DFT results

At the r²SCAN+rVV10 level, a surface Ru atom (bonded to H and 9 Ru; 1.2 Å below the adsorbate-free surface's top heavy atom; one of 2 alike) beside intact adsorbed Hf(MeCp)2Me(OMe) on (2×2)-O/Ru(0001) (0.25 ML, hcp hollow) (θ = 0.57 nm⁻²) (remark: at best metastable, as a reacted form is lower) shows a r(Ru-H) of 2.04 Å, a Ru-Ru bond length (min) of 2.56 Å and a maximum bond distance r_max(Ru–Ru) of 2.73 Å.